Computed values

| Crystal | Space group | System | Theory | Remark | Result |
|---|---|---|---|---|---|
| single Sr atom on freestanding monolayer 1H-MoS2 with an O_S substitutional defect in the upper face | - | - | HSE06+rVV10 on r²SCAN+rVV10 geometries | not checked against measurements; assumes that the spin changes freely | penetration barrier from above, relative to the landing site 7.56 eV; permeation barrier through the sheet from the lower side, relative to the adsorption site where the atom lands 6.57 eV |
| F-43m GaP host with germanium incorporated at 1.56% of the phosphorus lattice positions (3.9×10²⁰ cm⁻³) | - | periodic dopants in the neutral charge state, lattice vectors of the r2SCAN-relaxed undoped host, spin-orbit effects omitted | LAK on r²SCAN geometries | not checked against measurements; its carriers are neither clearly free nor bound | band velocity ratio to the undoped crystal, valence band, unfolded from the dopant superlattice, at the one-hole-per-dopant level 0.84; Bloch spectral weight retained by the unfolded valence band at the level corresponding to one hole per dopant 62 %; Ge orbital weight in the valence band at EF for one hole per dopant 12 %; replaced-atom fraction of the undoped host valence band at the level that one hole per dopant would reach 1.1 % |
| zinc oxide | P6_3mc, hexagonal | B4 structure, biaxial tension with εxx = εyy and σzz = 0, z ⊥ (10-10) | r2SCAN meta-GGA | - | smallest elastic wave modulus when biaxially strained by 8% 22.5 GPa; smallest elastic wave modulus when biaxially strained by 12% 17.0 GPa |
| interstitial carbon near the 4H-SiC(11-20)/SiO2 interface | - | 1.3 Å into the amorphous SiO2 from interface 2, bonded to 1 C + 1 H + 1 O + 1 Si at charge +2, bonded to 1 O + 2 Si at charge -2 | TASK | one site in one model; one charge is only metastable; includes a wider rearrangement of the stack; the defect moves or rebonds away from this site; the same calculation in HSE06 missed its lab check | E(0/-1) − EV in terms of the 4H-SiC valence band edge 4.06 eV; E(0/-2) − EV in terms of the 4H-SiC valence band edge 3.79 eV |
| silicon | Fd-3m, cubic | interstitial Ni at the Frank partial of vacancy type, Burgers vector 1/3⟨111⟩, line along ⟨110⟩, fault plane (111), core structure: 5/7 ring, with every atom fourfold, one defect per 15.4 Å of line | r2SCAN meta-GGA | this method missed its lab check | binding energy to the dislocation (positive = attractive) at a Fermi level 0.15 eV above the VBM 0.69 eV; binding energy to the dislocation (positive = attractive) at a Fermi level 0.54 eV above the VBM 0.69 eV |
| gas-phase ion-pair formation e⁻ + Mn(OH)(acac) → Mn(acac)⁺ + OH⁻ + e⁻ | - | acac: acetylacetonato | B2GP-PLYP-D3(BJ)//ωB97X-D3(BJ) | not checked against measurements | thermodynamic threshold energy at 0 K 8.82 eV |
| α-cristobalite SiO2(101) with 4.9 single silanols per nm² | - | band of the O-H stretch of weakly hydrogen-bonded OH bonded to Si (the higher in wavenumber of 2 such; one mode per cell) at the reacting site after the step O-SiMe3* + ZnEt2 → O-ZnEt* + SiMe3Et (earlier: SiMe3(NMe2) binds at O-H and loses NMe2 as HNMe2), 1.6 nm² cell | DFT (PBEsol) | not checked against measurements; the product may have lower forms; rough, from few k-points | infrared band strength per cell, summed over the two in-plane axes 360 km/mol |
| a 6-layer stack of WSe2 in AbA BcB CaC BcB CaC AbA stacking | - | sites lettered from the bottom, anions in capitals | HSE06 on r²SCAN+rVV10 geometries | not checked against measurements | computed energy band gap 1.61 eV |
| an O vacancy near the interface of amorphous Al2O3 on SnO(001) | - | 6.0 Å into the amorphous Al2O3 from interface 1, total charge +1, reaction: H in the O vacancy → the vacancy + H on a nearby anion | HSE06+D3(BJ) + transition-state theory with a kT/h prefactor | one path at one site in one model; not checked against measurements | log10 of the ZPE-corrected forward rate constant in s⁻¹ at 125 °C -19.5; log10 of the ZPE-corrected forward rate constant in s⁻¹ at 400 °C -6.0 |
| N_O with added H near the a-Al2O3/a-InGaZnO4 interface | - | 2.7 Å into the a-Al2O3 from interface 1 | HSE06 hybrid DFT | one site in one model; the passivant doesn't stay bonded at the defect; includes a wider rearrangement of the stack; an unsure charge correction; its depth differs with its charge; this method missed its lab check | Fermi level above the amorphous InGaZnO4 VBM at which charge states +6 and +5 have equal formation energy 1.11 eV; Fermi level above the amorphous InGaZnO4 VBM at which charge states +5 and 0 have equal formation energy 1.88 eV |
| fcc Al bicrystal with substitutional Cd at its Σ5 (210)[001] symmetric tilt boundary | - | 1 Cd atom per 0.18 nm² of GB, loaded normal to the GB at 0 K, lateral dimensions fixed, 32-site bicrystal, minimum width 4.0 Å, GB spacing 15 Å, strain relative to the clean bicrystal length, tension positive | r2SCAN meta-GGA | - | normal stress at 18% strain 5.7 GPa |
| Al3YN4 | Cm, monoclinic | Al-site Rh, ordered compound, not a random alloy, Wyckoff site 2a, 4 × N at d_avg = 1.95 Å | HSE06 hybrid DFT | - | photoluminescence linewidth at room temperature for recombination of a valence-band hole with the defect in charge state -1 0.55 eV |
| a-In-Zn-O (cation ratio In:Zn = 2:1) | - | O atom (bonded to 3 In at 2.07 to 2.11 Å), defect-free quenched configuration #4 | HSE06 on r²SCAN geometries | such values missed their lab check; a learned potential made the glass | ¹⁷O NMR quadrupolar coupling parameter C_Q 5.51 MHz |
| gallium antimonide-I | - | vacant Sb site paired with H in an interstitial position, lowest-energy configuration for each charge state | HSE06 hybrid DFT | not checked against measurements | formation energy change ΔE_form of the defect in charge state 0 for a -1.5% hydrostatic change in cell volume -88 meV; formation energy change ΔE_form of the defect in charge state 0 for a +1.5% hydrostatic change in cell volume 72 meV; E_f(ε) − E_f(0) for charge state q = 0, biaxial strain ε = -2% in the (001) plane, most favorable orientation -385 meV; E_f(ε) − E_f(0) for charge state q = 0, biaxial strain ε = +2% in the (001) plane, most favorable orientation -4 meV; E_form(ε = -1%) − E_form(ε = 0), uniaxial σ ∥ [110], q = 0, lowest-energy orientation -149 meV; E_form(ε = +1%) − E_form(ε = 0), uniaxial σ ∥ [110], q = 0, lowest-energy orientation -11 meV |
| HZO | Pc, monoclinic | Hf-site Ga paired with Zr-site Y, polar orthorhombic phase, alternating Hf/Zr (001) layers, charge state -1, S = 1/2, approximately C1 symmetry | HSE06 hybrid DFT | this charge is never the stable one | total gallium spin population -0.01 electrons; total hafnium spin population -0.01 electrons; total oxygen spin population 1.03 electrons; total yttrium spin population 0.00 electrons; total zirconium spin population -0.01 electrons |
| atomistic model 2 of the all-amorphous SiO2-on-InGaZnO4 stack | - | O atom (bonded to 1 Ga at 2.05 Å, 2 Zn at 2.05 to 2.13 Å and 1 In at 2.09 Å; 2.9 Å from the defect's centre; 6.2 Å into the amorphous InGaZnO4 from the interface) at an O vacancy with added F (charge +1; 3.5 Å into the amorphous InGaZnO4 from the interface) in a stack | PBEsol ΔSCF on HSE06 geometries | atoms' shifts narrowly missed their lab check; one small model of the interface | O 1s core-level shift with respect to the mean binding energy in the interior of a-InGaZnO4 without the defect 0.09 eV; initial-state term of the O 1s XPS chemical shift, measured from the mean peak position within the amorphous InGaZnO4 layer of the model without the defect 0.31 eV; final-state contribution to the O 1s core-level shift relative to the mean line inside defect-free amorphous InGaZnO4 -0.22 eV |